Simulation summary

At the HSEsol+SOC level, the (100) face of orthorhombic perovskite NaO3Os (10.7 Å film) (remark: doubtful: it includes the strain energy of another functional's geometry) shows a surface energy of 1.36 J/m². According to GAM, the (100) face of Ag2InZn (I4/mmm) (6.2 Å film) (remark: doubtful: it includes the strain energy of another functional's geometry) has a surface energy of 0.68 J/m². At the HSE level, the (110) surface of TiAgAl2 (P4mm) (4.2 Å film) (remark: doubtful: it includes the strain energy of another functional's geometry) shows a surface energy of 1.30 J/m². According to GGA-PBEsol, the (001) face of Ca4In2O (I4_1/amd) (13.7 Å film) has a surface energy of 0.80 J/m². At the HSE level, the (100) face of Ga2In3PSb4 (Imm2) (4.4 Å film) (remark: doubtful: it includes the strain energy of another functional's geometry) shows a surface energy of 0.36 J/m². At the MACE-MPA-0 (machine-learned potential) level, the (11-20) face of LaMg2Sn2Zn2 (R-3m) (11.7 Å film) shows a surface energy of 0.53 J/m². At the MACE-MPA-0 (machine-learned potential) level, the (11-20) face of GaNiV (P-6m2) (8.1 Å film) shows a surface energy of 1.81 J/m². At the r²SCAN level, the (010) surface of SrCF (C2/m) (6.1 Å film) shows a surface energy of 0.73 J/m². At the optB88-vdW level, the (11-20) face of delafossite AgO2Sc (4.8 Å film) shows a surface energy of 1.38 J/m². At the HSE level, the (11-20) face of Co3MoSi5 (P3m1) (7.5 Å film) (remark: doubtful: it includes the strain energy of another functional's geometry) shows a surface energy of 2.25 J/m². According to SevenNet-l3i5 (machine-learned potential), the (001) face of AgF4Pd (P2_1/c) (11.2 Å film) has a surface energy of 0.20 J/m². At the optPBE-vdW level, the (11-20) face of NiAs-type IrSb (12.0 Å film) (remark: doubtful: it includes the strain energy of another functional's geometry) shows a surface energy of 1.08 J/m². At the MACE-MPA-0 (machine-learned potential) level, the (100) face of AgCd2GaSe4 (I-42m) (9.0 Å film) shows a surface energy of 0.46 J/m². At the SevenNet-l3i5 (machine-learned potential) level, the (100) face of F4La2S2Sr (I4/mmm) (6.0 Å film) shows a surface energy of 0.83 J/m². At the GGA-PBEsol level, the (100) face of Al2Ga3P3Sb2 (Imm2) (8.1 Å film) shows a surface energy of 0.71 J/m². According to r²SCAN, the (010) face of CrO4W (Cmmm) (6.7 Å film) (remark: not the ground state) has a surface energy of 0.95 J/m².